Mg2SnZnO4 in P2/m by HSE06 hybrid DFT → lattice constant a 5.507 Å, lattice constant b 3.070 Å, lattice constant c 5.839 Å, density 5.395 g/cm³, mean distance to the nearest neighbour 2.121 Å, β of the conventional cell 112.3 °